Q: What does r2SCAN give for Nb6PdPt [Pm-3]?
A: The mean Bader effective charge Q_B of Nb is 0.62 e, the mean Bader effective charge Q_B of Pd is -1.59 e and the mean Bader effective charge Q_B of Pt is -2.10 e.

Task: estimate the r2SCAN result for BaSrSe2O6 [R-3].
Answer: mean Bader effective charge Q_B of Ba 1.71 e, mean Bader effective charge Q_B of Sr 1.66 e, mean Bader effective charge Q_B of Se 1.97 e and mean Bader effective charge Q_B of O -1.22 e

Task: estimate the r2SCAN result for TlGeBrF6 [P1].
Answer: mean Bader effective charge Q_B of Tl 1.63 e, mean Bader effective charge Q_B of Ge 2.78 e, mean Bader effective charge Q_B of Br -0.12 e and mean Bader effective charge Q_B of F -0.72 e

Task: estimate the r²SCAN+rVV10 result for Mo6CaTe8 [R-3].
Answer: mean Bader effective charge Q_B of Ca 1.48 e, mean Bader effective charge Q_B of Mo 0.58 e and mean Bader effective charge Q_B of Te -0.62 e

Q: What does r2SCAN give for Ga3CuTi2 [Fmmm]?
A: The mean Bader effective charge Q_B of Ti is 1.19 e, the mean Bader effective charge Q_B of Cu is -0.64 e and the mean Bader effective charge Q_B of Ga is -0.58 e.

Q: What does r2SCAN give for Sn4Ga3InBa2 [P-4m2]?
A: The mean Bader effective charge Q_B of Ba is 1.29 e, the mean Bader effective charge Q_B of In is -0.11 e, the mean Bader effective charge Q_B of Ga is -0.22 e and the mean Bader effective charge Q_B of Sn is -0.45 e.

Q: What does r2SCAN give for PtIrZr6 [I4/mmm]?
A: The mean Bader effective charge Q_B of Zr is 0.64 e, the mean Bader effective charge Q_B of Ir is -2.00 e and the mean Bader effective charge Q_B of Pt is -1.87 e.

Q: What does r²SCAN+U give for V3CoO8 [P1]?
A: The mean Bader effective charge Q_B of Co is 1.48 e, the mean Bader effective charge Q_B of V is 2.31 e and the mean Bader effective charge Q_B of O is -1.05 e.

Task: estimate the r2SCAN result for Ta8W2Ru [C2/m].
Answer: mean Bader effective charge Q_B of Ta 0.39 e, mean Bader effective charge Q_B of W -0.85 e and mean Bader effective charge Q_B of Ru -1.42 e

Q: What does r2SCAN give for Al2ZnAg6 [C2/c]?
A: The mean Bader effective charge Q_B of Ag is -0.44 e, the mean Bader effective charge Q_B of Zn is 0.33 e and the mean Bader effective charge Q_B of Al is 1.17 e.

Task: estimate the r2SCAN result for Au3LaGe [Cm].
Answer: mean Bader effective charge Q_B of La 1.76 e, mean Bader effective charge Q_B of Au -0.66 e and mean Bader effective charge Q_B of Ge 0.23 e

Q: What does r2SCAN give for ScCu2GdO2Se2 [P4mm]?
A: The mean Bader effective charge Q_B of Gd is 2.03 e, the mean Bader effective charge Q_B of Cu is 0.35 e, the mean Bader effective charge Q_B of Sc is 2.05 e, the mean Bader effective charge Q_B of O is -1.35 e and the mean Bader effective charge Q_B of Se is -1.04 e.